First-principles data

[dielectric-dependent PBE0] amorphous Sc0.6Ti0.4O1.7 on 4H-SiC (remark: a learned potential made the glass): theoretical forbidden gap width of the dielectric = 5.23 eV
[dielectric-dependent PBE0] amorphous Mg0.9Sc0.1O1.05 on GaN (remark: a learned potential made the glass): theoretical forbidden gap width of the dielectric = 5.62 eV
[dielectric-dependent PBE0] amorphous AlBN2 on GaN (remark: a learned potential made the glass): theoretical forbidden gap width of the dielectric = 4.65 eV
[dielectric-dependent PBE0] gallium nitride with an Al0.9Tm0.1O1.5 overlayer (remark: a learned potential made the glass; 4f levels left out): theoretical forbidden gap width of the dielectric = 6.97 eV
[dielectric-dependent PBE0] 4H-SiC with a La0.7Al0.3O1.5 overlayer (remark: a learned potential made the glass): theoretical forbidden gap width of the dielectric = 5.51 eV
[dielectric-dependent PBE0] 4H-SiC with a Nb0.7Zr0.3O2.35 overlayer (remark: a learned potential made the glass): theoretical forbidden gap width of the dielectric = 5.32 eV
[dielectric-dependent PBE0] gallium nitride with an Al0.5Zr0.5O1.07N0.46 overlayer (remark: a learned potential made the glass): theoretical forbidden gap width of the dielectric = 4.40 eV
[dielectric-dependent PBE0] gallium nitride with a TaYO4 overlayer (remark: a learned potential made the glass): theoretical forbidden gap width of the dielectric = 5.93 eV
[dielectric-dependent PBE0] gallium nitride with a SiO0.8N0.8 overlayer (remark: a learned potential made the glass): theoretical forbidden gap width of the dielectric = 6.43 eV
[dielectric-dependent PBE0] 4H-SiC with a Sc0.8Sn0.2O1.6 overlayer (remark: a learned potential made the glass): theoretical forbidden gap width of the dielectric = 5.12 eV
[dielectric-dependent PBE0] amorphous Hf0.6Nb0.4O2.2 on 4H-SiC (remark: a learned potential made the glass): theoretical forbidden gap width of the dielectric = 5.51 eV
[dielectric-dependent PBE0] 4H-SiC with a La2Sr2O5 overlayer (remark: a learned potential made the glass): theoretical forbidden gap width of the dielectric = 4.54 eV
[dielectric-dependent PBE0] gallium nitride with a Si0.9Hf0.1O2 overlayer (remark: a learned potential made the glass): theoretical forbidden gap width of the dielectric = 9.13 eV
[dielectric-dependent PBE0] amorphous Y0.5Zr0.5O1.5N0.17 on 4H-SiC (remark: a learned potential made the glass): theoretical forbidden gap width of the dielectric = 4.93 eV
[dielectric-dependent PBE0] 4H-SiC with a phosphorus pentoxide overlayer (remark: a learned potential made the glass): theoretical forbidden gap width of the dielectric = 8.91 eV
[dielectric-dependent PBE0] 4H-SiC with a Ta2Ti2O9 overlayer (remark: a learned potential made the glass): theoretical forbidden gap width of the dielectric = 5.15 eV